DFT results

With RPBE, we obtain for Si diffusion along the Σ11 (332)[1-10] symmetric tilt grain boundary in bcc Mo (remark: the same calculation in r2SCAN missed its lab check) a substitutional silicon energy relative to the most stable silicon state there of 0.00 eV, a relative energy of the substitutional Si–vacancy pair on Mo sites, referenced to the most stable Si state there of 1.19 eV and a ΔE of the Si interstitial or interstitialcy vs. the most stable Si configuration there of 0.58 eV.